* Ni2BiS (Pmma), sheet, 1 layer: vdW-DF2 mean density of states in a window of roughly ±0.2 eV centred on E_F 0.549 states/eV per atom